Compound, System, Theory, Remark, ¹¹⁵In quadrupole coupling C_Q (eQV_zz/h) [MHz], Quadrupolar asymmetry
low-density amorphous InGaZnO4 (4.75 g/cm³), "In atom (bonded to 5 O; 3.80 Å from the defect) at an O vacancy holding one H (charge -1; as H on metal; the missing O was bonded to 1 In, 1 Ga and 1 Zn; nearest metals Zn at 1.6 Å, Ga at 2.0 Å, In at 2.5 Å, Ga at 3.2 Å and Zn at 3.7 Å)", r²SCAN, "such values missed their lab check, which had only other elements; a learned potential made the glass; metals trap two of the electrons, and in HSE06 such forms are almost never as stable as charge +1", 252, 0.43